Simulation summary

According to HSE06, a P dopant on a Hf site in m-hafnium oxide (total magnetic moment 1 μB for q = 0 and 0 μB for q = -1) (remark: one charge is never the lowest (negative U); such energies were too low in their lab check) has a vertical transition energy for radiative electron capture, initial charge state 0 of 1.69 eV and a vertical optical ionization energy, electron to the conduction band, initial charge state -1 of 4.30 eV.